DFT results

Formula & Symmetry & Functional & Mean bond length at the Sn site for 9-fold coordination [angstrom] \\
\hline
Ir$_7$NiSn$_4$ & C2/m & r2SCAN & 2.740 \\
ordered Zr$_3$Sn$_{0.5}$Ge$_{0.5}$Si & Amm2 & r2SCAN & 2.923 \\